First-principles data

Within WC, Ba$_{3}$SrNb$_{2}$O$_{9}$ (#194) (at 4 GPa) is found to have an effective mass of electrons of 1.39 m_0.